| Compound | Space group | Case | Method | Remark | Result | experiment |
|---|---|---|---|---|---|---|
| Sr3PbF8 | Pm-3m, cubic | - | GGA-PBE | - | formation energy from the elements -3.6 eV atom⁻¹ | - |
| NiAs-type MoN | P63/mmc | - | GGA-PBE | doubtful: it includes the strain energy of another functional's geometry | formation energy from the elements -0.4 eV atom⁻¹ | MoN (phase not stated): formation enthalpy -0.369 eV/atom |
| calcite-type CoCO3 | - | -1.5% uniaxial strain along [0001] | HSE | - | calculated min. direct gap 4.836 eV; largest single-site spin moment (m_max) 2.746 Bohr magnetons | - |
| L12 Fe3Pd | Pm-3m | - | GGA-PBEsol | - | average DOS within approximately ±0.2 eV of the Fermi level 1.072 states/eV per atom; spin polarization P close to the Fermi level -70.76 %; shear modulus (VRH average) 40.43 GPa; Young's modulus E in the Hill approximation 113.1 GPa; single-crystal elastic constant C11 204.6 GPa; single-crystal elastic constant C12 175.8 GPa | - |
| Si-III | - | +3% biaxial strain in the (001) plane | EDIP (force field) | - | total energy per atom referenced to zero strain 5.829 meV/atom; average in-plane normal stress (+ tensile, − compressive) 1.832 GPa | - |
| W4NbC5 | I4/mmm, tetragonal | - | GGA-PBE | - | average DOS within approximately ±0.2 eV of the Fermi level 0.474 states/eV per atom | - |
| ordered Sn0.5Si0.5C | P3m1, trigonal | -2.4% biaxial strain in the (0001) plane | RPBE | - | calculated energy band gap 0.9 eV | - |
| RuRh | R-3m, rhombohedral | -2.25% biaxial strain in the (11-20) plane, other dimensions held | GGA-PBE | - | Fermi-surface average of v_F 6.193 10⁵ m/s; total energy per atom referenced to zero strain 33.59 meV/atom; average in-plane normal stress (+ tensile, − compressive) -18.09 GPa | - |
| ScNi6C2Te2 | Pm | +2.4% biaxial strain in the (100) plane | GGA-PBEsol | - | calculated energy band gap 0.0 eV | - |
| ordered In0.5Ga0.5Sb | P3m1, trigonal | +2% biaxial strain in the (0001) plane | GGA-PBEsol | without LO-TO splitting | highest optical phonon frequency at Γ 199 cm⁻¹ | - |
| ZrHf2MoSi8 | C222, orthorhombic | on the lattice of ZrTi2MoSi8 | GGA-PBE | - | average DOS within approximately ±0.4 eV of the Fermi level 0.281 states/eV per atom | - |
| LiAgGa2 | Fm-3m | - | GGA-PBE | - | average DOS within approximately ±0.2 eV of the Fermi level 0.308 states/eV per atom; single-crystal elastic constant C11 56.07 GPa; single-crystal elastic constant C12 56.25 GPa; single-crystal elastic constant C44 32.85 GPa | - |
| Mg2MnPt5B2 | P4/mbm | - | GGA-PBE | - | net magnetization 0.4 μB/atom | - |
| Ti4CN3 | Pm-3m | at 2.5 GPa | GFN1-xTB (tight binding) | - | cell volume per atom 9 Å3/atom | - |
| InCuO | C2/m, monoclinic | - | GGA-PBEsol | - | average DOS within approximately ±0.4 eV of the Fermi level 0.205 states/eV per atom | - |
| ZrTa5C6 | C2/m, monoclinic | - | GGA-PBE | - | average DOS within approximately ±0.4 eV of the Fermi level 0.309 states/eV per atom | - |
| ordered AlP0.5Sb0.5 | R3m, rhombohedral | - | GGA-PBE | - | a-axis lattice constant 4.140 angstrom; length of lattice vector c 20.40 angstrom; density ρ 3.400 g/cc; ⟨d_NN⟩ 2.468 angstrom; distance from antimony to the closest atom in its first coordination shell 2.608 angstrom; d_max from Sb to its first coordination shell 2.679 angstrom | - |
| KLaTi2O6 | Amm2, orthorhombic | +3% uniaxial strain along [100] | GGA-PBE | - | calculated energy band gap 1.9 eV | - |
| CdMnTe2 | R3m | at 1.5 GPa | GGA-PBE | - | net magnetization 1.2 μB/atom | - |
| In5GaN5Sb | P3m1, trigonal | - | GGA-PBEsol | without LO-TO splitting | highest optical phonon frequency at Γ 650 cm⁻¹ | - |
| wurtzite InP | P63mc, hexagonal | - | GGA-PBE | - | lowest Γ-point phonon frequency excluding acoustic modes (imaginary reported as negative) 52.79 cm⁻¹ | - |
| Ca3GeS | Imma | - | GGA-PBEsol | - | calculated min. direct gap 0.625 eV | - |
| Sc2InN3 | P-3m1, trigonal | - | GGA-PBEsol | - | formation energy from the elements -1.3 eV atom⁻¹ | - |
| YTaAg3Ga3 | P-4m2, tetragonal | +0.5% biaxial strain in the (110) plane | GGA-PBEsol | - | cell volume per atom 18 Å3/atom | - |
| MnZn | Pm-3m, cubic | - | GGA-PBE | - | net magnetization 1.5 μB/atom | - |
| AuAg | R-3m, rhombohedral | - | WC | - | average DOS within approximately ±0.2 eV of the Fermi level 0.293 states/eV per atom; Fermi-surface average of v_F 13.04 10⁵ m/s | - |
| Fe6PtPd5 | P4/mmm, tetragonal | - | EAM (force field) | - | incompressibility 180 GPa | - |
| Ba3ZrNbSnO9 | Amm2, orthorhombic | - | MACE-MPA-0 (machine-learned potential) | - | cell volume per atom 15 Å3/atom | - |
| Cd5HgSe3Te3 | Cm | - | r²SCAN | - | calculated min. direct gap 0.311 eV | - |
| Au2Ag3In5Bi2 | Cm, monoclinic | on the lattice of Au2Ag3In5Sn2 | optB88-vdW | - | average DOS within approximately ±0.4 eV of the Fermi level 0.372 states/eV per atom | - |
| ScCu2InO4 | C2/m, monoclinic | - | LDA | without LO-TO splitting | highest optical phonon frequency at Γ 696 cm⁻¹ | - |
| SnBi2S2Te2 | I-4m2, tetragonal | - | HSE | - | calculated energy band gap 0.0 eV | - |